DFT results

An arsenic dopant on a nitrogen site next to a zinc dopant on a gallium site in GaN (charge +1, atom: Ga with 3 N at 1.91 to 1.94 Å and 1 As at 2.30 Å, 2.3 Å from the defect) was studied in r2SCAN ΔSCF (remark: such values missed their lab check, which had only other elements; the ground state's spin is unsure), where its binding-energy shift of the Ga 2p photoemission peak from its position in the defect-free material equals 0.36 eV, its initial-state term of ΔE_B(Ga 2p) (defective minus perfect crystal) equals 0.72 eV and its final-state contribution to the Ga 2p core-level shift relative to the perfect crystal equals -0.36 eV. An O atom (bonded to 2 In and 2 Zn; 2.73 Å from the defect) at an O vacancy holding two H (charge 0; as two H on metals; the missing O was bonded to 2 In and 2 Zn; nearest metals In at 2.1 Å, Zn at 2.2 Å, Zn at 2.4 Å, In at 2.8 Å and Zn at 3.0 Å) in In-Zn-O in the amorphous phase (In:Zn at. ratio 1:2) was studied in r2SCAN (remark: not checked against measurements; a learned potential made the glass; includes a lasting rearrangement of the glass; with the core hole its sign may differ), where its initial-state oxygen 1s core-electron binding energy minus its mean value in the film without defects equals 0.01 eV and its initial-state O 1s core-level binding energy shift relative to the same atom in the defect-free structure equals 0.12 eV. Within r2SCAN+rVV10//rev-vdW-DF2, atomic I adsorbed on Ru/Si-terminated CsCl-type RuSi(110) precovered with 12.3 F per nm² (0.97 nm² cell) (remark: the same calculation in rev-vdW-DF2 missed its lab check on clean surfaces; the surface itself rearranges; the layer rearranges into a lower form than its reference; the layer has a lower arrangement that the search missed; may include a further rebuilding of the surface) is found to have a chemisorption or physisorption energy (negative if bound) of -2.51 eV and a weakening of adsorption relative to the clean surface (positive if weaker) of 0.27 eV. Within ωB97M-V//ωB97X-D3(BJ), gaseous SeCl(SMe) (name: chloro(methanethiolato)selenium) is found to have a Se 4p weight in the excess-electron MO of the relaxed anion of 47 %, a Cl 3p weight in the excess-electron MO of the relaxed anion of 41 % and a S 3p weight in the excess-electron MO of the relaxed anion of 8 %. The etch step (*O)SiF3 + Cl(g) → *O• + SiClF3(g) (Cl• breaking the last Si-O back bond, from the Si side; once the site has reacted with 1 HF) on amorphous SiO2 with 4.1 F per nm² (at a site where one Si atom starts bonded to F at 1.56, F at 1.56, F at 1.57, O at 1.60 Å, 1.45 nm² cell) was studied in HSE06-D3(BJ)//r2SCAN+rVV10 (remark: not checked against measurements; one patch of a glass that a learned potential made; one site of one small amorphous model; the surface is metastable, as it has a lower form; without the halogen atom's spin-orbit coupling), where its E_ads before reaction (negative = bound) equals -0.17 eV, its net reaction energy including product desorption, relative to the separated reactants equals 1.34 eV and its reaction energy before product desorption, relative to the separated reactants equals 0.93 eV. Within r2SCAN on r2SCAN+rVV10 geometries, a Si atom (bonded to 3 O of the surface) of reacted SiCl2 (split into Si (on O) and 2 × Cl (on Al)) on clean α-Al₂O₃(0001) slab (coverage 0.73 per nm²) (remark: other products may be lower) is found to have a ground-state partial charge on Si from Bader analysis of 1.68 e, a Bader charge on Si in the core-hole state, including the charge of the hole of 1.92 e and a Bader electrons gained by the adsorbate upon core-hole creation (overestimates the charge transfer) of 0.63. An O atom (bonded to 2 In and 1 Zn; 3.09 Å from the defect) at an O vacancy holding one H (charge -1; as H on metal; the missing O was bonded to 1 In, 1 Ga and 1 Zn; nearest metals Zn at 1.5 Å, In at 2.1 Å, Ga at 2.5 Å, Zn at 3.3 Å and Zn at 3.4 Å) in amorphous In-Ga-Zn oxide (In:Ga:Zn = 5:1:3) was studied in r2SCAN (remark: such values missed their lab check; a learned potential made the glass; it may ionize in a larger cell; metals trap two of the electrons, and in HSE06 such forms are almost never as stable as charge +1), where its oxygen-17 quadrupolar coupling C_Q equals 4.18 MHz and its EFG tensor asymmetry equals 0.25. An antimony dopant on an yttrium site in cubic Y₂O₃ (on the Y site with 6 O neighbours at a mean 2.28 Å, net spin 0 μB at charge +2 and 1 μB at charge +1) was studied in HSE06 + one-dimensional multiphonon theory (remark: one charge is never the lowest (negative U); from an extrapolated curve; near or past the s-wave limit, so it only shows fast capture; such values missed their lab check badly, and real capture can be far faster), where its direct multiphonon electron capture cross-section at room temperature, charge state +2 equals 1.6e-13 cm², its direct multiphonon electron capture cross-section at 150 K, charge state +2 equals 2.2e-13 cm², its direct multiphonon electron capture cross-section at 450 K, charge state +2 equals 1.8e-13 cm², its C_n (300 K, direct multiphonon capture, defect charge q = +2 before capture) equals 2.6e-06 cm³/s and its activation energy of the electron capture cross-section near 300 K, charge state +2 equals 0.00 eV. Within HSE06 on r2SCAN geometries, an O atom (bonded to 1 In, 1 Ga and 1 Zn; 2.61 Å from the defect) at interstitial H (charge -1; as H on metal; nearest metals In at 1.8 Å, In at 2.2 Å, Zn at 2.8 Å, In at 3.2 Å and Ga at 3.4 Å) in In-Ga-Zn oxide (amorphous, 3:2:1 metal atomic ratio) (remark: such values missed their lab check; a learned potential made the glass; usually not the lowest form at this charge) is found to have an oxygen-17 quadrupolar coupling C_Q of 5.90 MHz. Within transition-state theory on RPBE, a single Nb adatom at a close-packed step of fcc Co(100) (remark: the same calculation in r2SCAN+rVV10 missed its lab check on barriers; the adatom is metastable, as it's lower once it enters or rearranges the surface) is found to have a k_edge per path for hopping along the step foot (T = 25 °C) of 1.9e+08 s⁻¹, a k_edge per path for hopping along the step foot (T = 100 °C) of 1.2e+09 s⁻¹, a k_edge per path for hopping along the step foot (T = 250 °C) of 1e+10 s⁻¹ and a k_edge per path for hopping along the step foot (T = 400 °C) of 3.4e+10 s⁻¹. An oxygen monovacancy next to hydrogen in an interstitial position in monoclinic HfO₂ in P2₁/c, monoclinic (on the O site with 3 Hf neighbours at a mean 2.08 Å, net spin 1 μB at charge +2 and 0 μB at charge +1, in a metastable form at charge +2) was studied in DD-r2SCAN (remark: one charge is never the lowest (negative U); the pair isn't bound at some charges), where its mass-weighted displacement ΔQ between charge states +2 and +1 equals 3.38 amu^½ Å and its largest single-atom relaxation between charge states +2 and +1 equals 0.15 angstrom. chromium at the coincidence-lattice interface between Mo(110) and the Si-terminated (111) face of cubic 3C-SiC (one solute atom per 0.84 nm², matched at 6:5 surface cells, rotated by 19.5°, SiC strained by 2.3% and 0.2%) was studied in PBEsol (remark: the same calculation in r2SCAN missed its lab check; an idealized interface, with no sites tried inside the SiC; includes a transfer of charge that parted faces wouldn't have), where its Rice-Wang embrittlement energy per solute atom, signed negative for embrittlers and positive for cohesion enhancers, solute ending up on the SiC fracture surface equals 0.03 eV.